When wurtzite-type AlN with beryllium substituted on 8.33% and hafnium on 8.33% of the cation sites (σ = 0, monodomain, single SQS configuration, Al40Be4Hf4N48) is calculated with PBEsol (remark: not checked against measurements), the elastic constant C11 is 344 GPa, the elastic constant C12 is 137 GPa, the elastic constant C13 is 119 GPa, the elastic constant C33 is 285 GPa and the elastic constant C44 is 103 GPa.

We ran HSE06 on orthorhombic Pca2_1 HfO2 with Gd and Ce on 6.25% and 3.12% of the cation sites and compensating V_O on 1.56% of the O sites (zero stress, single Hf29Gd2CeO63 SQS, single domain, axis 1 ∥ long axis, axis 3 ∥ P (fluorite reference)) (remark: not checked against measurements) and found that its elastic constant C11 is 348 GPa, its elastic constant C22 is 396 GPa, its elastic constant C33 is 394 GPa, its elastic constant C23 is 129 GPa, its elastic constant C13 is 107 GPa and its elastic constant C12 is 136 GPa.

When Al0.67Sc0.33N (wurtzite), Ga content 16.7% of cation sites ((0001)-oriented film at +1% biaxial strain, single Al24Sc16Ga8N48 special quasirandom structure, monodomain) is calculated with PBEsol (remark: not checked against measurements), the elastic constant C11 is 283 GPa, the elastic constant C12 is 141 GPa, the elastic constant C13 is 126 GPa, the elastic constant C33 is 173 GPa and the elastic constant C44 is 97 GPa.

When AlN (wurtzite), Gd content 8.33% of cation sites ((0001)-oriented film at -2% biaxial strain, single Al44Gd4N48 special quasirandom structure, monodomain) is calculated with r2SCAN+rVV10 (remark: not checked against measurements), the elastic constant C11 is 382 GPa, the elastic constant C12 is 164 GPa, the elastic constant C13 is 121 GPa, the elastic constant C33 is 380 GPa and the elastic constant C44 is 96 GPa.

When polar orthorhombic (Pca21) ZrO2 with La on 6.25% of the cation sites and compensating vacancies on 1.56% of the O sites (stress-free, one quasi-random Zr30La2O63 cell, single domain, axis 1 the long one and 3 along the polarization as counted from fluorite) is calculated with HSE06 (remark: not checked against measurements), the elastic constant C11 is 312 GPa, the elastic constant C22 is 366 GPa, the elastic constant C33 is 370 GPa, the elastic constant C23 is 123 GPa, the elastic constant C13 is 94 GPa and the elastic constant C12 is 121 GPa.

When wurtzite-type AlN with magnesium substituted on 4.17% and silicon on 4.17% of the cation sites (σ = 0, monodomain, single SQS configuration, Al44Mg2Si2N48) is calculated with HSE06 (remark: not checked against measurements), the elastic constant C11 is 399 GPa, the elastic constant C12 is 139 GPa, the elastic constant C13 is 109 GPa, the elastic constant C33 is 374 GPa and the elastic constant C44 is 121 GPa.

We ran PBEsol on Ga0.75Sc0.25N (wurtzite), B content 16.7% of cation sites (σ = 0, monodomain, single SQS configuration, Ga28Sc12B8N48) (remark: not checked against measurements) and found that its elastic constant C11 is 292 GPa, its elastic constant C12 is 141 GPa, its elastic constant C13 is 122 GPa, its elastic constant C33 is 261 GPa and its elastic constant C44 is 79 GPa.

When wurtzite Al0.75Sc0.25N with B on 4.17% of the cation sites (stress-free, one quasi-random Al34Sc12B2N48 cell, single domain) is calculated with HSE06 (remark: not checked against measurements), the elastic constant C11 is 336 GPa, the elastic constant C12 is 152 GPa, the elastic constant C13 is 133 GPa, the elastic constant C33 is 248 GPa and the elastic constant C44 is 110 GPa.

We ran r²SCAN on the polar Pca2₁ phase of HfO2 with 3.12 cat.% Sr and compensating vacancies on 1.56% of O sites (ε_biax = -2%, (001) film, one Hf31SrO63 SQS, monodomain, axes: 1 long, 3 along P (P = 0 in fluorite)) (remark: not checked against measurements) and found that its elastic constant C11 is 443 GPa, its elastic constant C22 is 396 GPa, its elastic constant C33 is 418 GPa, its elastic constant C23 is 145 GPa, its elastic constant C13 is 137 GPa and its elastic constant C12 is 189 GPa.

We ran r2SCAN+rVV10 on the polar Pca2₁ phase of Hf0.5Zr0.5O2 with 6.25 cat.% La and compensating vacancies on 1.56% of O sites (zero stress, single Hf15Zr15La2O63 SQS, single domain, axis 1 ∥ long axis, axis 3 ∥ P (fluorite reference)) (remark: not checked against measurements) and found that its elastic constant C11 is 357 GPa, its elastic constant C22 is 364 GPa, its elastic constant C33 is 364 GPa, its elastic constant C23 is 124 GPa, its elastic constant C13 is 111 GPa and its elastic constant C12 is 139 GPa.

When wurtzite AlN with Mg on 4.17% of the cation sites and Ti on 4.17% of the cation sites (stress-free, one quasi-random Al44Mg2Ti2N48 cell, single domain) is calculated with PBEsol (remark: not checked against measurements), the elastic constant C11 is 359 GPa, the elastic constant C12 is 137 GPa, the elastic constant C13 is 111 GPa, the elastic constant C33 is 321 GPa and the elastic constant C44 is 106 GPa.

When La,W-codoped polar orthorhombic Hf0.5Zr0.5O2 (Pca2₁) with 12.5% La and 6.25% W on the cation sites (zero stress, single Hf13Zr13La4W2O64 SQS, single domain, axis 1 ∥ long axis, axis 3 ∥ P (fluorite reference)) is calculated with r2SCAN+rVV10 (remark: not checked against measurements), the elastic constant C11 is 276 GPa, the elastic constant C22 is 336 GPa, the elastic constant C33 is 335 GPa, the elastic constant C23 is 129 GPa, the elastic constant C13 is 92 GPa and the elastic constant C12 is 119 GPa.

When the polar Pca2₁ phase of ZrO2 with 6.25 cat.% Gd and compensating vacancies on 1.56% of O sites (ε_biax = -3%, (001) film, one Zr30Gd2O63 SQS, monodomain, axes: 1 long, 3 along P (P = 0 in fluorite)) is calculated with PBEsol (remark: not checked against measurements), the elastic constant C11 is 393 GPa, the elastic constant C22 is 383 GPa, the elastic constant C33 is 423 GPa, the elastic constant C23 is 165 GPa, the elastic constant C13 is 135 GPa and the elastic constant C12 is 212 GPa.

When wurtzite-type Al0.75Sc0.25N with magnesium substituted on 8.33% and hafnium on 8.33% of the cation sites (σ = 0, monodomain, single SQS configuration, Al28Sc12Hf4Mg4N48) is calculated with r2SCAN+rVV10 (remark: not checked against measurements), the elastic constant C11 is 296 GPa, the elastic constant C12 is 147 GPa, the elastic constant C13 is 134 GPa, the elastic constant C33 is 190 GPa and the elastic constant C44 is 100 GPa.

When wurtzite-type AlN with zinc substituted on 6.25% and tungsten on 2.08% of the cation sites (σ = 0, monodomain, single SQS configuration, Al44Zn3WN48) is calculated with LDA (remark: not checked against measurements), the elastic constant C11 is 377 GPa, the elastic constant C12 is 143 GPa, the elastic constant C13 is 114 GPa, the elastic constant C33 is 337 GPa and the elastic constant C44 is 107 GPa.

When wurtzite GaN with Ca on 16.7% of the cation sites and Ge on 16.7% of the cation sites (stress-free, one quasi-random Ga32Ca8Ge8N48 cell, single domain) is calculated with r2SCAN+rVV10 (remark: not checked against measurements), the elastic constant C11 is 274 GPa, the elastic constant C12 is 123 GPa, the elastic constant C13 is 99 GPa, the elastic constant C33 is 281 GPa and the elastic constant C44 is 73 GPa.

When GaN (wurtzite), Y content 16.7% of cation sites (σ = 0, monodomain, single SQS configuration, Ga40Y8N48) is calculated with r²SCAN (remark: not checked against measurements), the elastic constant C11 is 286 GPa, the elastic constant C12 is 130 GPa, the elastic constant C13 is 111 GPa, the elastic constant C33 is 281 GPa and the elastic constant C44 is 77 GPa.

When Al0.67Sc0.33N (wurtzite), La content 8.33% of cation sites ((0001)-oriented film at +3% biaxial strain, single Al28Sc16La4N48 special quasirandom structure, monodomain) is calculated with r²SCAN (remark: not checked against measurements), the elastic constant C11 is 231 GPa, the elastic constant C12 is 117 GPa, the elastic constant C13 is 120 GPa, the elastic constant C33 is 161 GPa and the elastic constant C44 is 98 GPa.

When wurtzite AlN with Ca on 8.33% of the cation sites and Si on 8.33% of the cation sites ((0001) film at +2% biaxial strain, one quasi-random Al40Ca4Si4N48 cell, single domain) is calculated with r2SCAN+rVV10 (remark: not checked against measurements), the elastic constant C11 is 323 GPa, the elastic constant C12 is 108 GPa, the elastic constant C13 is 108 GPa, the elastic constant C33 is 285 GPa and the elastic constant C44 is 113 GPa.

We ran LDA on the polar Pca2₁ phase of HfO2 with 6.25 cat.% Sc and compensating vacancies on 1.56% of O sites (ε_biax = +2%, (111) film, one Hf30Sc2O63 SQS, monodomain, axes: 1 long, 3 along P (P = 0 in fluorite)) (remark: not checked against measurements) and found that its elastic constant C11 is 357 GPa, its elastic constant C22 is 391 GPa, its elastic constant C33 is 394 GPa, its elastic constant C23 is 126 GPa, its elastic constant C13 is 106 GPa and its elastic constant C12 is 135 GPa.

We ran r2SCAN+rVV10 on the polar Pca2₁ phase of HfO2 with 18.8 cat.% La and compensating vacancies on 4.69% of O sites (zero stress, single Hf26La6O61 SQS, single domain, axis 1 ∥ long axis, axis 3 ∥ P (fluorite reference)) (remark: not checked against measurements; the polar phase is strongly distorted) and found that its elastic constant C11 is 316 GPa, its elastic constant C22 is 345 GPa, its elastic constant C33 is 340 GPa, its elastic constant C23 is 130 GPa, its elastic constant C13 is 111 GPa and its elastic constant C12 is 124 GPa.

We ran r2SCAN+rVV10 on GaN in the B4 (wurtzite) structure (stress-free, single domain) and found that its elastic constant C11 is 365 GPa, its elastic constant C12 is 137 GPa, its elastic constant C13 is 98 GPa, its elastic constant C33 is 404 GPa and its elastic constant C44 is 97 GPa.

We ran r²SCAN on polar orthorhombic (Pca21) HfO2 ((111) film at 0% biaxial strain, single domain, axis 1 the long one and 3 along the polarization as counted from fluorite) (remark: not checked against measurements) and found that its elastic constant C11 is 392 GPa, its elastic constant C22 is 419 GPa, its elastic constant C33 is 411 GPa, its elastic constant C23 is 134 GPa, its elastic constant C13 is 112 GPa and its elastic constant C12 is 149 GPa.

When the polar Pca2₁ phase of ZrO2 with 6.25 cat.% Lu and compensating vacancies on 1.56% of O sites (ε_biax = 0%, (111) film, one Zr30Lu2O63 SQS, monodomain, axes: 1 long, 3 along P (P = 0 in fluorite)) is calculated with PBEsol (remark: not checked against measurements), the elastic constant C11 is 351 GPa, the elastic constant C22 is 365 GPa, the elastic constant C33 is 363 GPa, the elastic constant C23 is 126 GPa, the elastic constant C13 is 114 GPa and the elastic constant C12 is 145 GPa.

When wurtzite-type ZnO with lithium substituted on 25% and indium on 25% of the cation sites (σ = 0, monodomain, single SQS configuration, Zn24Li12In12O48) is calculated with HSE06 (remark: not checked against measurements), the elastic constant C11 is 145 GPa, the elastic constant C12 is 79 GPa, the elastic constant C13 is 70 GPa, the elastic constant C33 is 107 GPa and the elastic constant C44 is 38 GPa.

When La,Mo-codoped polar orthorhombic ZrO2 (Pca2₁) with 6.25% La and 3.12% Mo on the cation sites (zero stress, single Zr29La2MoO64 SQS, single domain, axis 1 ∥ long axis, axis 3 ∥ P (fluorite reference)) is calculated with PBEsol (remark: not checked against measurements), the elastic constant C11 is 299 GPa, the elastic constant C22 is 348 GPa, the elastic constant C33 is 337 GPa, the elastic constant C23 is 118 GPa, the elastic constant C13 is 94 GPa and the elastic constant C12 is 121 GPa.

When polar orthorhombic HfO2 (Pca2₁) with N on 3.12% of anion sites, charge-compensated by vacancies on 1.56% of O sites (0 GPa, relaxed Hf32O61N2 supercell, single domain, 1-axis on the long axis, 3-axis on the polarization vector as defined from cubic fluorite) is calculated with HSE06 (remark: not checked against measurements), the elastic constant C11 is 387 GPa, the elastic constant C22 is 418 GPa, the elastic constant C33 is 423 GPa, the elastic constant C23 is 136 GPa, the elastic constant C13 is 112 GPa and the elastic constant C12 is 147 GPa.

We ran r2SCAN+rVV10 on polar orthorhombic (Pca21) ZrO2 with Er on 6.25% of the cation sites and compensating vacancies on 1.56% of the O sites ((111) film at 0% biaxial strain, one quasi-random Zr30Er2O63 cell, single domain, axis 1 the long one and 3 along the polarization as counted from fluorite) (remark: not checked against measurements) and found that its elastic constant C11 is 360 GPa, its elastic constant C22 is 376 GPa, its elastic constant C33 is 371 GPa, its elastic constant C23 is 126 GPa, its elastic constant C13 is 113 GPa and its elastic constant C12 is 146 GPa.

We ran PBEsol on the polar Pca2₁ phase of ZrO2 with 12.5 cat.% In and compensating vacancies on 3.12% of O sites (zero stress, single Zr28In4O62 SQS, single domain, axis 1 ∥ long axis, axis 3 ∥ P (fluorite reference)) (remark: not checked against measurements) and found that its elastic constant C11 is 313 GPa, its elastic constant C22 is 348 GPa, its elastic constant C33 is 340 GPa, its elastic constant C23 is 124 GPa, its elastic constant C13 is 100 GPa and its elastic constant C12 is 133 GPa.

When polar orthorhombic (Pca21) HfO2 with Al on 6.25% of the cation sites and compensating vacancies on 1.56% of the O sites ((001) film at +2% biaxial strain, one quasi-random Hf30Al2O63 cell, single domain, axis 1 the long one and 3 along the polarization as counted from fluorite) is calculated with LDA (remark: not checked against measurements), the elastic constant C11 is 287 GPa, the elastic constant C22 is 373 GPa, the elastic constant C33 is 373 GPa, the elastic constant C23 is 125 GPa, the elastic constant C13 is 96 GPa and the elastic constant C12 is 92 GPa.

When wurtzite-type AlN with calcium substituted on 16.7% and titanium on 16.7% of the cation sites ((0001)-oriented film at -2% biaxial strain, single Al32Ca8Ti8N48 special quasirandom structure, monodomain) is calculated with r²SCAN (remark: not checked against measurements), the elastic constant C11 is 305 GPa, the elastic constant C12 is 146 GPa, the elastic constant C13 is 118 GPa, the elastic constant C33 is 281 GPa and the elastic constant C44 is 75 GPa.

We ran r²SCAN on polar orthorhombic HfO2 containing Si on 6.25% of the cation sites in a planar arrangement, adjacent cation planes normal to the b axis being filled in turn (0 GPa, relaxed Hf30Si2O64 supercell, single domain, 1-axis on the long axis, 3-axis on the polarization vector as defined from cubic fluorite) (remark: not checked against measurements; the polar phase is strongly distorted; linear only in small strains) and found that its elastic constant C11 is 271 GPa, its elastic constant C22 is 428 GPa, its elastic constant C33 is 421 GPa, its elastic constant C23 is 155 GPa, its elastic constant C13 is 107 GPa and its elastic constant C12 is 122 GPa.